DFT results

compound & theory & remark & electron barrier [eV] & hole barrier [eV] \\
\hline
Al(111)/SrZn$_{2}$P$_{2}$(0001) contact, coincidence cell 4 & r²SCAN+rVV10 with HSE06 band edges & this method failed a lab check: a barrier's change between two metals on one substrate & 0.605 & 0.841 \\
Ti$_{3}$SiC$_{2}$ on top of InAs(100) & r²SCAN with HSE06 band edges & this method failed a lab check: a barrier's change between two contacts on one III–V crystal; this method failed a lab check: a barrier's change between two nitrides or other such compounds on Si or Ge & -0.520 & 0.770 \\